DFT results

Q: What does DFT-LDA give for LuGa2AlO6 [Cm] (remark: doubtful: it includes the strain energy of another functional's geometry)?
A: The heat of formation is -2.8 eV atom⁻¹.

Task: estimate the PET-OMAD-S (machine-learned potential) result for ordered Ge0.75Si0.25O2 [P2] (-1.5% equibiaxial strain in (100)).
Answer: strain energy 6.273 meV per atom and average in-plane normal stress (+ tensile, − compressive) -7.660 GPa

Q: What does DFT (PBE) give for NbMo3S8 [Imm2] (-1% equibiaxial strain in (001))?
A: The computed bandgap energy is 0.0 eV.

Task: estimate the PET-OMat-S (machine-learned potential) result for LiIn [Fd-3m].
Answer: min. optical phonon freq. at Γ (imag. as negative) 113.3 cm⁻¹

Task: estimate the SevenNet-0 (machine-learned potential) result for zirconium mononitride [P6_3/mmc] (+1% [0001] uniaxial strain).
Answer: strain energy 1.614 meV per atom and uniaxial normal stress (compression negative) 4.080 GPa

Q: What does DFT (PBEsol) give for Hf2Mo2CN3 [P-6m2] (+3% [11-20] uniaxial strain)?
A: The atomic volume is 11 Å³ per atom.

Task: estimate the PET-OMAD-S (machine-learned potential) result for GeSi3C3Sn [C2].
Answer: min. optical phonon freq. at Γ (imag. as negative) 104.7 cm⁻¹

Task: estimate the SevenNet-l3i5+D3(BJ) (machine-learned potential) result for ordered Sc0.6In0.2Al0.2N [Cm] (+2.4% equibiaxial strain in (100)).
Answer: atomic volume 11 Å³ per atom

Task: estimate the DFT (PBEsol) result for ordered Sn0.25Ge0.625Si0.125 [Pm] (+3% [100] uniaxial strain).
Answer: strain energy 6.258 meV per atom and uniaxial normal stress (compression negative) 2.758 GPa

Task: estimate the DFT-LDA result for Ga2AlN3 [Cmc2_1].
Answer: effective mass of electrons 0.23 m_e

Q: What does MACE-MPA-0 (machine-learned potential) give for AlSc2N3 [P-3m1]?
A: The atomic volume is 11 Å³ per atom.

Q: What does DFT (PBE) give for Ru4RhCoAl6 [P4mm] (+2.25% biaxial strain in the (001) plane) (remark: doubtful)?
A: The DOS near E_F (about ±0.4 eV) is 0.568 states/eV per atom.